DFT results

CsYCdSe$_{3}$ (No. 63); HSE; formation energy per atom: -1.6 eV atom⁻¹